DFT results

RPBE//rev-vdW-DF2 gives the reaction Rh(acac)(cod)* → Rh(CH3C(O)CHC(CH2)O)(cod)* + H* on Rh(111) precovered with 5.1 H per nm² (1.57 nm² cell, acac: acetylacetonate, cod: 1,5-cyclooctadiene) (remark: the reactant is unbound in this method, so this means little) an activation energy (Ea) relative to the adsorbed reactant state of 0.58 eV.